DFT results

When a neutral V vacancy (site 3 of 7) in V13Mo3 [Amm2] (32-atom cell, Mo-rich) is calculated with DFT (PBEsol), the defect formation energy is 2.90 eV.

When a neutral Al vacancy (next to 4 Co and 4 Ni) in Co2NiAl3 [P4/mmm] (24-atom cell, from the pure elements) is calculated with HSE06 hybrid DFT (remark: doubtful: it includes the strain energy of another functional's geometry), the defect formation energy is 2.71 eV.

When a neutral Ta-on-Ti antisite (next to 8 Al and 4 Ti) in Ti4TaAl5 [P2/m] (30-atom cell, from the pure elements) is calculated with OFR2 (remark: doubtful: it includes the strain energy of another functional's geometry), the defect formation energy is 0.29 eV.

We ran HSE06 hybrid DFT on a neutral Co-on-Y antisite in YCoGe [P4/nmm] (24-atom cell, from the pure elements) (remark: doubtful: it includes the strain energy of another functional's geometry) and found that its defect formation energy is -0.79 eV.